Simulation summary

Crystal; Case; Functional; Remark; Bond dissociation energy at 0 K [eV]
gas-phase dissociation InCl3(py) → InCl3 + pyridine; py: pyridine; B2GP-PLYP-D3(BJ)//ωB97X-D3(BJ); not checked against measurements; 1.51
Cl atom loss from gaseous NbCl5(NH3) to form NbCl4(NH3); -; PBE0-D3(BJ)//ωB97X-D3(BJ); not checked against measurements; 2.96
Cl atom loss from gaseous ScHCl2 to form ScHCl; -; CCSD(T)//ωB97X-D3(BJ); not checked against measurements; 5.34
Br atom loss from gaseous AsHBr to form AsH; -; B2GP-PLYP-D3(BJ)//ωB97X-D3(BJ); not checked against measurements; 2.57
gas-phase dissociation ZnMeI → ZnMe + I; -; B2GP-PLYP-D3(BJ)//ωB97X-D3(BJ); not checked against measurements; 3.45
reaction CF3COOH(g) → CF3(g) + HOCO(g); parent molecule: trifluoroacetic acid; r2SCAN-D4//ωB97X-D3(BJ); not checked against measurements; 3.58
Cl atom loss from gaseous TaCl4 to form TaCl3; -; ωB97M-V//ωB97X-D3(BJ); "not checked against measurements; a ground state's spin is unsure; spin-contaminated"; 4.27
F atom loss from gaseous RuF(CO)2 to form Ru(CO)2; -; r2SCAN-D4//ωB97X-D3(BJ); not checked against measurements; 5.00
the gas-phase dissociation SiMe3(Me-amd) → SiMe3 + Me-amd; Me-amd: N,N'-dimethylacetamidinato; ωB97M-V//ωB97X-D3(BJ); not checked against measurements; 4.19
gas-phase dissociation EtCHO → CH3CHCHO + H; parent molecule: propanal; PBE0-D3(BJ)//ωB97X-D3(BJ); not checked against measurements; 3.60
gas-phase dissociation Ta(NtBu)(NEtMe) → Ta(NtBu) + NEtMe; -; ωB97M-V//ωB97X-D3(BJ); not checked against measurements; 3.66
gas-phase dissociation Ti(OtBu) → Ti + OtBu; -; PBE0-D3(BJ)//ωB97X-D3(BJ); "not checked against measurements; a ground state's spin is unsure"; 4.05
gas-phase dissociation C6H5Br → Ph + Br; parent molecule: bromobenzene; CCSD(T)//ωB97X-D3(BJ); not checked against measurements; 3.47
the gas-phase dissociation CF3CHFCHF2 → CF3CHFCHF + F; parent molecule: 1,1,1,2,3,3-hexafluoropropane; CCSD(T)//ωB97X-D3(BJ); not checked against measurements; 5.00
reaction Si(SiH3)Cl(g) → SiCl(g) + SiH3(g); -; PBE0-D3(BJ)//ωB97X-D3(BJ); not checked against measurements; 2.37
gas-phase dissociation InMe2(OH) → InMe(OH) + CH3; -; PBE0-D3(BJ)//ωB97X-D3(BJ); not checked against measurements; 2.52
gas-phase dissociation Nb(NtBu)F → Nb(NtBu) + F; -; PBE0-D3(BJ)//ωB97X-D3(BJ); not checked against measurements; 5.80
the gas-phase dissociation CoI3 → CoI2 + I; -; B2GP-PLYP-D3(BJ)//ωB97X-D3(BJ); not checked against measurements; 1.05
gas-phase dissociation ZrCl(OEt) → Zr(OEt) + Cl; -; CCSD(T)//ωB97X-D3(BJ); "not checked against measurements; a ground state's spin is unsure"; 4.98
gas-phase dissociation PH2(OMe) → PH(OMe) + H; -; CCSD(T)//ωB97X-D3(BJ); not checked against measurements; 3.30
gas-phase dissociation RhCp(N2) → Rh(N2) + Cp; -; r2SCAN-D4//ωB97X-D3(BJ); "not checked against measurements; a ground state's spin is unsure"; 3.30
the gas-phase dissociation As(SiH3)3 → As(SiH3)2 + SiH3; -; B2GP-PLYP-D3(BJ)//ωB97X-D3(BJ); not checked against measurements; 2.88
gas-phase dissociation AlH(NEtMe) → Al(NEtMe) + H; -; r2SCAN-D4//ωB97X-D3(BJ); not checked against measurements; 1.99
the gas-phase dissociation ZnMe(tBu) → Zn(tBu) + CH3; -; PBE0-D3(BJ)//ωB97X-D3(BJ); not checked against measurements; 2.84
gas-phase dissociation ZnMe(nBu) → ZnMe + nBu; -; r2SCAN-D4//ωB97X-D3(BJ); not checked against measurements; 2.70
the gas-phase dissociation SnH3I → SnH3 + I; -; B2GP-PLYP-D3(BJ)//ωB97X-D3(BJ); not checked against measurements; 2.80
the gas-phase dissociation Ge(SiCl3)Cl3 → Ge(SiCl3)Cl2 + Cl; -; B2GP-PLYP-D3(BJ)//ωB97X-D3(BJ); not checked against measurements; 3.82
gas-phase dissociation TiCp(OH)2 → TiCp(OH) + OH; -; PBE0-D3(BJ)//ωB97X-D3(BJ); not checked against measurements; 4.74
H atom loss from gaseous PH2I to form PHI; -; PBE0-D3(BJ)//ωB97X-D3(BJ); not checked against measurements; 3.12
H atom loss from gaseous AlH3(C2H4) to form AlH2(C2H4); -; r2SCAN-D4//ωB97X-D3(BJ); not checked against measurements; 2.61
gas-phase dissociation GeCl3(NHtBu) → GeCl2(NHtBu) + Cl; -; ωB97M-V//ωB97X-D3(BJ); not checked against measurements; 3.86
H atom loss from gaseous SbH2(SH) to form SbH(SH); -; r2SCAN-D4//ωB97X-D3(BJ); not checked against measurements; 2.57